First-principles data

* La<sub>2</sub>PtSi<sub>2</sub>Ge (Pmm2, no. 25): AM05 (remark: doubtful: it includes the strain energy of another functional's geometry) La<sub>2</sub>PtGe<sub>3</sub>–La<sub>2</sub>PtSi<sub>3</sub> mixing energy (Pmm2 endmembers as reference) -11.35 meV atom⁻¹